DFT (LDA) gives the hafnium zirconium sulfide Hf3ZrS8 [R-3m] (remark: doubtful: it includes the strain energy of another functional's geometry) an energy of mixing from HfS2 and ZrS2 in the R-3m structure of 0.530 meV/atom.